DFT results

crystal & space group & case & theory & remark & result \\
\hline
Mg2Ga & P31m & neutral Mg-on-Ga antisite (site 2 of 2), 54-atom cell & r2SCAN & doubtful: the cells may differ in a second way, such as a distortion that only some of them made, so their differences needn't come from the stated change & maximum change in position of a host atom 0.259 Å \\
La2AuAl6Ge4 & R-3m & - & PBEsol & - & cell volume per atom 21.1 Å3/atom \\
(110)-oriented RbKBrI surface & P4/mmm, No. 123 & 10.4 Å thick film & PBEsol & - & surface energy 0.10 J/m2 \\
(11-20)-oriented LaTlSeTe surface & R3m, No. 160 & 8.9 Å thick film & PBEsol & - & IP 4.38 eV \\